Neutral V_Ba in cubic BaF2 (barium-rich, 24 atoms/cell) was studied in SevenNet-l3i5+D3(BJ) (machine-learned potential), where its E_form equals 12.53 eV.
A neutral Se vacancy (next to 1 Mo and 2 W) in W3MoS4Se4 (Pmm2) (24-atom cell, from the pure elements) was studied in DFT (PBE) (remark: doubtful: it includes the strain energy of another functional's geometry), where its E_form equals 2.33 eV.